DFT results

Calculations on monoclinic Cr3NiP4 [Pm] with DFT-r2SCAN yield a G of 105 GPa, a modulus of elasticity of 239 GPa, a Poisson coefficient of 0.14, a density of 5.55 g/cm3, an incompressibility K of 105 GPa and an A^U of 0.47.
With DFT-r2SCAN, we obtain for tetragonal Ti5Fe4Pt [P4/mmm] a DOS at EF with SOC of 0.62 per eV per atom and a cohesion energy calculated with SO coupling of 5.04 eV atom⁻¹.
With DFT-r2SCAN, we obtain for HfMnZn11 [C2/m] a DOS at EF with SOC of 0.24 per eV per atom and a cohesion energy calculated with SO coupling of 2.06 eV atom⁻¹.
With DFT-HSE06, we obtain for Ag2ZnF6 [P21/c] a calculated direct band gap of 2.83 eV.